## MgNiSn2 (space group Cmmm, orthorhombic)
DFT (PBEsol) results
bulk modulus: 71 GPa

## NaCuF3 (space group Pnma, orthorhombic), (100) surface plane, 11.1 Å thick
DFT (PBEsol) results
remark: doubtful: two programs disagree under PBEsol
net moment: 0.10 μB per atom

## Ca2VMnO7 (space group Cm, monoclinic)
hybrid DFT (HSE06) results
lattice constant a: 7.183 Å
lattice constant b: 9.307 Å
lattice constant c: 4.909 Å

## Ti3Ni2Si3 (space group Cmcm, orthorhombic), neutral v(Ni) center, 48-atom supercell
DFT (r2SCAN) results
largest shift of a host atom: 0.226 Å

## Bi2OS2 (space group C2/m, monoclinic), sheet, number of layers: 2
SevenNet-l3i5+D3(BJ) (machine-learned potential) results
cleavage energy: 0.58 J/m²

## Zr2V3W (space group R-3m), Nb substituting for Zr, 25% Nb
DFT (PBEsol) results
density of states within about 0.4 eV of the Fermi level: 1.281 states/eV per atom

## AuCoS2 (space group P63/mmc, hexagonal), (11-20) surface plane, 8.3 Å thick
HSEsol results
computed smallest direct gap: 1.199 eV

## TlO3Cl (space group R3m, rhombohedral), (11-20) surface plane, 8.9 Å thick
HSEsol results
ionization potential: 7.65 eV

## tetragonal YSi2, Pb(Si) center, 1 in every 20 substituted
DFT (PBEsol) results
substitution energy: 1.71 eV

## MnS2, sheet
DFT (r2SCAN) results
computed widest gap near the Fermi level: 0.628 eV
computed gap between filled and empty levels: 0.628 eV

## NaO2Br (space group P21/c, monoclinic)
hybrid DFT (HSE06) results
shortest distance between two atoms: 1.713 Å

## La2Ni (space group C2/m), (110) surface, 14.0 Å film
BLYP results
remark: doubtful: it includes the strain energy of another functional's geometry
surface energy: 0.79 J/m²

## BaLaNO (space group Pmc21, orthorhombic)
hybrid DFT (HSE06) results
lattice constant a: 4.255 Å
lattice constant b: 7.372 Å
lattice constant c: 6.049 Å

## KHg2AlS4 (space group I222, orthorhombic), neutral Hg(Al) center, vs. pure elements, 32 atoms/cell
DFT (LDA) results
remark: doubtful: it includes the strain energy of another functional's geometry
defect formation energy: 3.77 eV

## ScCuOS (space group P4/nmm, tetragonal), (100) surface plane, 7.2 Å thick
hybrid DFT (HSE06) results
mean distance to the nearest neighbour: 2.101 Å
distance between the film's outermost nuclei: 5.675 Å
shortest distance between two atoms: 1.957 Å

## Co2Pt2NiAl (space group P4mm)
EAM (force field) results
remark: doubtful: it relaxed to a cell whose proportions differ from the given one's by over 8%
volume: 13.1 Å³ per atom

## NH4At (space group P-43m, cubic), (110) surface plane, 6.2 Å thick
DFT (PBEsol) results
electron affinity: 2.45 eV

## SnO2 (space group P-3m1, trigonal), sheet, number of layers: 3
DFT (LDA) results
remark: doubtful
hole mass (harmonic mean over directions): 5.196 m_e

## Sc2Pt2Ga (space group Immm, orthorhombic)
MACE-MPA-0 (machine-learned potential) results
energy of formation: -1.06 eV per atom

## Ag2HgSnTe4 (space group I-42m, tetragonal), In(Hg) center, 1 in every 4 substituted
DFT (r2SCAN) results
remark: doubtful
substitution energy: -0.60 eV

## Ti4RhCo (space group P4/mmm)
DFT (PBEsol) results
lowest optical phonon at the zone centre (negative if imaginary): 115.8 cm⁻¹

## Nb5Mn (space group P4/mmm, tetragonal), neutral v(Mn) center, 24-atom simulation cell, Nb-rich chemical potentials
r2SCAN+SOC results
remark: doubtful: it includes the strain energy of another functional's geometry
defect formation energy: 2.31 eV

## Pb2SnSSe2 (space group Imm2, orthorhombic), (100) surface plane, 8.5 Å thick
MS-PBEl results
electron affinity: 3.34 eV

## Sr2Cu3ZnSn4 (space group C222, orthorhombic), Al(Sn) center (site 1 of 3), 1 in every 12 substituted
DFT (r2SCAN) results
substitution energy: 0.09 eV